According to r2SCAN+rVV10, an yttrium-on-magnesium substitution (Y_Mg) in CdMg3Te4 in P-43m (ordered alloy) has a Bader charge on Y for defect charge state q = +1 of 1.87 e and a Bader charge on Y for defect charge state q = -1 of 1.79 e.
At the RPBE level, V_O defect in the interface region of a-HfO2 on a-SiO2, interface model 2 (5.4 Å into the amorphous HfO2 from interface 1, total charge 0, reaction: among the atoms of the O vacancy + H2, a step that breaks Hf-H, Hf-H, Hf-H and Hf-O and forms Hf-H, Hf-H, Hf-O, Hf-H and Hf-O) (remark: one path at one site in one model; a more direct path may be much lower; not checked against measurements) shows a transition-state energy relative to the isolated neutral site and gas-phase H2 of 0.03 eV.
According to r²SCAN, a suspended (10-10)-oriented film, 1.78 nm in thickness, of Ti in P6_3/mmc (14 atomic layers, both surfaces Ti-terminated and cleaved 0.85 Å above the next layer, T = 300 K, transport along [1-210]) (remark: not checked against measurements; magnetic here, unlike the bulk, perhaps spuriously; functionals differ widely on its moments; the density wasn't fully converged; its bands differ slightly from the self-consistent ones) has a G_ball/W of 13.2 G₀/nm, an area-specific ballistic conductance G_bal/A of 0.577 ×10¹⁵ S/m², a (G_bal/A)/(G_bal/A)_bulk of 0.942, a relative conductivity σ/σ_bulk (constant-τ approximation, same τ for both) of 0.797 and a majority-spin fraction of the ballistic conductance of 55 %.
According to optB88-vdW on rev-vdW-DF2 geometries, an ordered monolayer of the carboxylic acid C8H8O2 (R-COOH → RCOO* + ½ H2, R = benzyl) on bare (110)-oriented tantalum surface (grafting density 5.21 molecules/nm², 2 per simulation cell) (remark: not checked against measurements; a carboxylate has bent over, and binds through its carbon too) has an energy of reaction per attached molecule starting from the unfunctionalised substrate and the gas (negative if downhill) of -3.38 eV.
According to PW6B95-D3(BJ)//ωB97X-D3(BJ), the protonolysis reaction Ta(NH2)3Cl2(g) + NH3(g) → Ta(NH2)4Cl(g) + HCl(g) (remark: the same calculation in ωB97M-V missed its lab check on activation energies; the saddle lies below the separated products) has a ΔH‡(298 K) relative to separated reactants on the singlet surface of 44.0 kJ mol⁻¹.
At the DD-RSH-CAM level, a silver-on-yttrium substitution (Ag_Y) in Al5Y3O12 garnet (remark: less sure for a partly filled d or f shell; the carriers may be the host's own; a charge may not be stable; the host's gap may be too wide) shows a (2+/+) thermodynamic transition level above the valence band edge of 1.66 eV and a (2+/+) thermodynamic transition level below the conduction band edge of 6.42 eV.
At the r²SCAN level, a nitrogen–nitrogen defect pair (N_O–N_O) in wurtzite ZnO in P6_3mc (charge -1, Cs symmetry, local vibrational mode: the highest of 3, shared by the defect's N and N) (remark: its lab check passed, but had no case like this; may lie within the host's longitudinal optical band) shows a harmonic frequency of 613 cm-1 and a harmonic LVM frequency (defect nitrogen pair as ¹⁵N¹⁵N instead of ¹⁴N¹⁴N) of 598 cm-1.
According to rev-vdW-DF2, O at a subsurface interstitial site of the Si-terminated hexagonal-phase MoSi2(10-11) surface (weakest-bound O at 5.6 atoms/nm² (4/cell), most stable site at 2.15–4.3 Å depth, others still adsorbed) has a signed vertical distance of O above the clean slab's top atoms of -3.36 angstrom, a distance between O and the closest Si atom of 1.69 angstrom, a distance between O and the closest Mo atom of 2.05 angstrom, a distance from O to its nearest O neighbor in the adlayer of 4.49 angstrom and an AIM atomic charge q_O of -1.64 e.
According to r2SCAN ΔSCF on r2SCAN+rVV10 geometries, a surface Hf atom (bonded to 6 O, and to Cl of the adsorbate; 1.1 Å below the adsorbate-free surface's top heavy atom; Hf-O 2.04 to 2.22 Å, Hf-adsorbate Cl 2.73 Å) beside intact adsorbed SiCl4 on hydroxylated (001) face of monoclinic-phase HfO2 bearing 7.6 bridging OH groups per square nanometer (areal coverage of 0.95 per square nanometer) (remark: its lab check passed, but had no case like this; less sure for a transition metal in a compound) has a ΔBE(Hf 4f7/2) vs. the substrate peak of 0.49 eV, an initial-state contribution to the substrate-referenced hafnium 4f7/2 binding-energy shift of 0.38 eV and a final-state term of ΔEB(Hf 4f7/2) relative to the substrate peak of 0.11 eV.
According to rev-vdW-DF2, N2H4 adsorbed on Ru(10-15) precovered with 1.8 PhEt per nm² (1.69 nm² cell, PhEt: ethylbenzene) has a net atoms-in-molecules (AIM) charge of the adsorbate of 0.11 e, a work-function difference between the surface with and without the adsorbate of -0.47 eV and a highest unscaled harmonic adsorbate frequency ω_max of 3343 cm-1.
According to HSE, an interstitial hydrogen atom (H_i) in 3C-SiC (spin-polarized, total moment 1 μB at charge state 0 and 0 μB at charge state -1, not the lowest-energy structure but a metastable one at charge state 0) (remark: one charge is never the lowest (negative U)) has a configuration coordinate displacement ΔQ for the 0/-1 transition of 0.93 amu^½ Å and a maximum displacement of any atom between the q = 0 and q = -1 geometries of 0.08 angstrom.
According to PW6B95-D3(BJ)//ωB97X-D3(BJ), the product complex of the gas-phase ligand exchange YCl3 + Al(N(CH3)2)3 → Y(N(CH3)2)Cl2 + Al(N(CH3)2)2Cl (singlet) (remark: not checked against measurements) has a relative enthalpy at 298 K (vs. separated reactants) of -229.4 kJ mol⁻¹.